When a neutral vacancy on the beryllium sublattice in beryllium sulfate in I-4, #82 (30-atom cell, μi = μi(pure element)) is calculated with PBEsol+D3 (remark: doubtful: it includes the strain energy of another functional's geometry), the formation enthalpy is 8.7 eV.